DFT results

At the PBEsol ΔSCF on r²SCAN geometries level, a beryllium–arsenic defect pair (Be_Si–As_Si) in 4H-carborundum (4H polytype, charge -1, on the Si site with 4 C at 1.89 to 1.90 Å, atom: C with 2 Si at 1.86 Å, 1 As at 1.88 Å and 1 Be at 1.91 Å, 1.9 Å from the defect) (remark: such values missed their lab check) shows a C 1s BE shift referenced to the same crystallographic site in the pristine host of -0.49 eV and a ΔE_B(C 1s) relative to the perfect-crystal C site average of -0.47 eV. At the HSE06 ΔSCF on r²SCAN+rVV10 geometries level, a C atom (bonded to 3 H and C; C-C 1.49 Å) of intact adsorbed acetylacetone (enol) on fluorinated anatase TiO2(101), with 5.2 terminal F and 5.2 bridging F per nm² (adsorption density 0.86 nm⁻²) (remark: not checked against measurements; a bond of the surface opens) shows a C 1s BE shift from Hacac vapor (reference atom: C bonded to 3 H and C, heavy-neighbor distance 1.50 Å) of 0.77 eV. According to PBEsol ΔSCF on r²SCAN+rVV10 geometries, a C atom (bonded to H, C and S; one of 2 alike) of intact adsorbed thiophene on clean monoclinic HfO2(-111) surface (adsorption density 0.76 nm⁻²) (remark: not checked against measurements) has a core-level C 1s binding-energy shift (relative to C bonded to H, C and S in gaseous thiophene) of -0.41 eV. According to r²SCAN ΔSCF on r²SCAN+rVV10 geometries, a C atom (in CO; bonded to O, and to Ti of the surface) of the adsorbed product of the step CCTBA → CO* + C11H10Co2O5* (CCTBA dissociates at its Co-C bond) on clean TiN(100) surface (adsorption density 0.86 nm⁻²) (remark: not checked against measurements; the product may have lower forms) has a core-level C 1s binding-energy shift (relative to C bonded to O and Co in gaseous CCTBA, a mean over 6 such atoms, after adding the adsorbate-free surface's work function) of -4.60 eV, an initial-state part of the C 1s shift (relative to C bonded to O and Co in gaseous CCTBA, a mean over 6 such atoms, after adding the adsorbate-free surface's work function) of -1.22 eV and a final-state (screening) part of the C 1s shift (relative to C bonded to O and Co in gaseous CCTBA, a mean over 6 such atoms, after adding the adsorbate-free surface's work function) of -3.38 eV. At the PBEsol ΔSCF on r²SCAN+rVV10 geometries level, a C atom (bonded to 2 H, C and Al; one of 2 alike) of intact adsorbed AlEt3 on bare β-Si3N4(0001) (coverage 0.67 per nm²) (remark: not checked against measurements; the surface is metastable, as it has a lower form; at best metastable, as a reacted form is lower) shows a binding-energy shift ΔE_B of the C 1s level relative to C with 2 H, C and Al as neighbors in gaseous Et3Al of 0.12 eV. At the r²SCAN ΔSCF on r²SCAN+rVV10 geometries level, a C atom (in CH3AlCl; bonded to 3 H and Al) of reacted AlMe2Cl (split into CH3AlCl2 (with Cl from the slab, on Cl) and CH3 (on Si)) on Si0.5Ge0.5(100)-(2×1), with one Cl on each dimer atom (coverage 0.82 per nm²) (remark: not checked against measurements; one random arrangement of the alloy; other products may be lower) shows a ΔBE(C 1s) vs. C bonded to 3 H and Al in AlMe2Cl(g) of -1.26 eV, an initial-state effect on the C 1s BE shift relative to the C atom bonded to 3 H and Al in AlMe2Cl vapor of 0.08 eV and a C 1s core-level shift, final-state (screening) term, referenced to C bound to 3 H and Al in gaseous Al(CH3)2Cl of -1.34 eV. At the HSE06 ΔSCF on r²SCAN geometries level, C on N's site next to Ga on Al's site in wurtzite AlN (P63mc) (charge -1, atom: C with 3 Al at 1.89 Å and 1 Ga at 1.92 Å, part of the defect) (remark: such values missed their lab check) shows a C 1s XPS chemical shift vs. C on the N site (q = -1) of 0.29 eV. According to PBEsol ΔSCF on r²SCAN+rVV10 geometries, a C atom (bonded to 3 H and Si; one of 3 alike) of intact adsorbed SiMe3(NMe2) on clean W(110) (adsorption density 0.88 nm⁻²) (remark: not checked against measurements; the hole is probably overscreened in this small cell; a charge-transfer final state, so the main line may lie higher) has a core-level C 1s binding-energy shift (relative to C bonded to 3 H and Si in gaseous SiMe3(NMe2), after adding the adsorbate-free surface's work function) of 0.29 eV. According to r²SCAN ΔSCF on r²SCAN+rVV10 geometries, a C atom (in C6H18N3Sn; bonded to 3 H and N; one of 6 alike) of reacted Sn(NMe2)4 (split into C6H18N3Sn (on Cu) and C2H6N (on Cu)) on clean Cu(111) (adsorption density 0.67 nm⁻²) (remark: not checked against measurements; other products may be lower) has a work-function-corrected C 1s binding energy shift (adsorbate-free surface Φ added) from C bonded to 3 H and N in tetrakis(dimethylamido)tin(IV) vapour of -1.16 eV, a C 1s core-level shift excluding final-state screening (vs. C coordinated to 3 H and one N in Sn(NMe2)4 gas, adsorbate-free substrate work function added) of 0.80 eV and a final-state (screening) part of the C 1s shift (relative to C bonded to 3 H and N in gaseous Sn(NMe2)4, after adding the adsorbate-free surface's work function) of -1.96 eV. At the PBEsol ΔSCF on r²SCAN+rVV10 geometries level, a C atom (in a molecule with no bond to the surface; bonded to N and 2 C; C-N 1.36 Å, C-C 1.40 to 1.41 Å) of intact adsorbed benzotriazole on hydroxylated (0001) surface of α-Al2O3 with a bridging OH density of 15.3 nm⁻² (adsorption density 0.73 nm⁻²) (remark: not checked against measurements) shows a core-level C 1s binding-energy shift (relative to C bonded to N and 2 C in gaseous benzotriazole, 1.36, 1.39 and 1.41 Å from its heavy neighbours) of -1.36 eV. At the PBEsol ΔSCF on HSE06 geometries level, a C atom (bonded to 1 C at 1.56 Å and 3 Si at 1.92 to 1.95 Å; 1.7 Å from the defect's centre; 2.4 Å into the 4H-SiC from the interface) at a Si vacancy (charge +1; spin moment 1 μB; 3.8 Å into the 4H-SiC from the interface) in a stack of SiO2/4H-SiC(11-20) interface (remark: atoms' shifts narrowly missed their lab check; one small model of the interface; the mean of any spin-split line; atoms move off their sites) shows a C 1s core-level shift (CLS) referenced to the same atom in the defect-free cell of 1.00 eV. According to PBEsol ΔSCF on r²SCAN+rVV10 geometries, a C atom (bonded to 3 H and C; one of 12 alike) of intact adsorbed Hf(OtBu)4 on Ru(0001)-(2×2) with 0.25 ML of O in hcp sites (adsorption density 0.57 nm⁻²) (remark: not checked against measurements; a bond of the surface opens) has a core-level C 1s binding-energy shift (relative to C bonded to 3 H and C in gaseous Hf(OtBu)4, after adding the adsorbate-free surface's work function) of -0.13 eV.